TcCsH2Br8 (P-1, triclinic)
functional: r2SCAN+rVV10
hole mass (at 8° from a): 2.0 m_e
hole mass (at 4° from [1−1−1]): 5.1 m_e
hole mass (at 24° from [01−1]): 22 m_e

Zr2V3Mn (R-3m)
functional: r2SCAN
plasma frequency: 3.09 eV
rms Fermi velocity: 2.77 ×10⁵ m/s
resistivity times mean free path: 15.8 ×10⁻¹⁶ Ω m²
lowest plasma frequency: 2.89 eV
highest plasma frequency: 3.19 eV
resistivity times mean free path along best axis: 15.0 ×10⁻¹⁶ Ω m²